First-principles data

formula & space group & case & theory & remark & O 1s binding energy shift with respect to the corresponding site in the pristine bulk [eV] & ΔEB(O 1s) relative to the perfect-crystal O site average [eV] \\
\hline
InGaZnO4 (IGZO) & P2/m & V_{In}-Al_{Ga} complex, Ga and Zn ordered in rows, charge -3, on the In site with 6 O at 2.15 to 2.21 Å, atom: O with 1 Al at 1.78 Å and 2 In at 2.12 Å, 1.8 Å from the defect & PBEsol ΔSCF on r²SCAN geometries & such values missed their lab check & -1.63 & -1.75 \\